formula & symmetry & system & functional & remark & e²qQ/h of ²⁷Al [MHz] & Voronoi atomic spin population ρ [electrons] \\
\hline
θ-Al2O3 & C2/m & vacancy of Al next to interstitial H, charge -1, spin 1/2, on the Al site with 4 O at a mean 1.77 Å, about Cs symmetry, nucleus: Al with 4 O at 1.75 to 1.80 Å, 4.32 Å from the atom with the most spin, mean of 2 alike & r²SCAN on HSE06 geometries & - & 5.34 & 0.001 \\
AlN & - & Ge_Al-O_N, charge -1, spin 1/2, about C1 symmetry, nucleus: Al with 4 N at 1.87 to 1.90 Å, 5.04 Å from the atom with the most spin & DD-PBE0 on HSE06 geometries & this charge is never the stable one & 2.67 & 0.006 \\